{"compound": "MnBaN₃", "system": "thin (100)-oriented layer, ~8 Å thick, indexed on the ordered crystal's axes, outermost Mn replaced by Re", "method": "DFT (PBEsol)", "work function φ [eV]": 4.2}
{"compound": "tetragonal IrFe₅(101)", "space_group": "P4/mmm", "system": "10.7 Å thin film", "method": "r²SCAN+rVV10", "work function φ [eV]": 4.2}